The band of the rock of CH3 bonded to Si (the higher in wavenumber of 2 such; 2 modes per cell) at the reacting site after the step O-H* + SiMe3(NEt2) → O-SiMe2(NEt2)* + CH4 on Q³ α-cristobalite SiO<sub>2</sub>(101) surface (4.9 SiOH nm⁻²) (cell area 1.6 nm²) was studied in DFT (PBEsol) (remark: such values missed their lab check in r2SCAN+rVV10; the product may have lower forms), where its intensity-weighted harmonic frequency ΣI_iω_i/ΣI_i equals 810 cm-1.
An F atom (bonded to Cl; accepting an H bond from O; one of 3 alike) of intact adsorbed ClF3 on Si0.5Ge0.5(100), with OH on each dimer's Si and H on its Ge, on alternate sides of the row (coverage 0.82 per nm²) was studied in PBEsol ΔSCF on r2SCAN+rVV10 geometries (remark: not checked against measurements; one random arrangement of the alloy; at best metastable, as a reacted form is lower; less sure, as electrons probably drifted into a level that the hole pulls down), where its F 1s core-electron binding-energy shift relative to molecular ClF<sub>3</sub> in the gas phase, F bound to Cl, mean over 3 atoms equals -4.85 eV.
the gas-phase dissociation LaCl2(NHtBu) → LaCl2 + NHtBu was studied in ωB97M-V//ωB97X-D3(BJ) (remark: not checked against measurements), where its BDE at 0 K equals 4.09 eV.
a cluster of 3 Sn atoms on Mo(110) precovered with 0.5 ML of O at threefold sites in a (2×1) pattern (most favorable stacked or standing-up configuration) was studied in r2SCAN+rVV10, where its minimum Sn–Sn distance within the cluster equals 2.80 angstrom, its shortest bond length to surface Mo equals 2.76 angstrom, its net atomic charge summed over the cluster, Bader method equals 0.29 e, its m<sub>s</sub> of the cluster (Hirshfeld, net) equals 0.0 μ_B and its metal–support adhesion energy of the whole cluster, with the free cluster held in its adsorbed shape (positive if bound) equals 4.22 eV.
the gas-phase reaction Hf(MeCp)2(CH3)2 + SiF(OH)(OSiH3)2 → Hf(OSiF(OSiH3)2)(MeCp)2(CH3) + CH4 (second reactant: a molecular model of a silanol beside a fluoride; surface modeled: silica) was studied in ωB97X-D3(BJ), where its reaction entropy ΔS<sub>r</sub> (298 K, 1 bar) equals -74.6 J/(mol K) and its ΔZPE_rxn equals 3.1 kJ mol⁻¹.
SiH<sub>4</sub>(ads) → SiH<sub>3</sub>(ads) + H(ads) on Ru(0001) at a F precoverage of 11.8 nm⁻² (surface cell area 1.02 nm²) was studied in harmonic transition-state theory on optB88-vdW//rev-vdW-DF2 (remark: the same calculation in rev-vdW-DF2 missed its lab check on clean surfaces' barriers; the barrier may be too high, as the path starts above the reactants' lowest state; the layer rearranges into a higher form than its reference, and a lower one may exist; a lower path, on which other bonds change too, may exist; the barrier may be too low, as DFT didn't follow the whole path), where its 200 °C forward rate constant, log10(k/s⁻¹) equals 4.3, its 300 °C forward rate constant, log10(k/s⁻¹) equals 6.0 and its 400 °C forward rate constant, log10(k/s⁻¹) equals 7.1.
the reaction C2H6* → 2 CH3* on Al-terminated Ni2Al3(10-11) was studied in optB88-vdW//rev-vdW-DF2 (remark: the same calculation in rev-vdW-DF2 missed its lab check), where its E<sub>TS</sub> − E<sub>IS</sub>, with the adsorbed reactant as initial state equals 2.20 eV and its transition-state energy relative to the gas-phase reactant equals 1.93 eV.
Within DD-PBE0 on HSE06 geometries, Zn on La's site in hexagonal La2O3 in P-3m1 (charge +1, spin 1, about Cs symmetry) (remark: a lower, rearranged state exists) is found to have an integrated spin density summed over all La sites of -0.02 electrons, an integrated spin density summed over all O sites of 2.02 electrons and an integrated spin density summed over all Zn sites of -0.01 electrons.